DFT results

formula & space group & system & functional & remark & result \\
\hline
O vacancy in the interfacial region of orthorhombic HfO$_2$(100) on amorphous Al$_2$O$_3$ & - & z = 4.2 Å into a-Al$_2$O$_3$ (z = 0 at interface 1), bonding neighbors: 3 Al & r2SCAN & one site in one model; a metastable level in HSE06; not converged with the cell's size; a lower structure may be missing; the same calculation in HSE06 missed its lab check & ε(+2/+1) − E$_{VBM}$ (orthorhombic HfO$_2$) 3.15 eV \\
In$_3$AlAs$_4$ & P$\bar{4}$3m, cubic & Rh$_{Al}$, ordered alloy & DD-RSH-CAM & a charge may not be stable; unreliable, as a larger cell changes the relaxation energy greatly & Franck–Condon shift for hole capture at charge -1 0.18 eV; mean phonon energy of the q → q + 1 hole-capture transition with q = -1 18 meV \\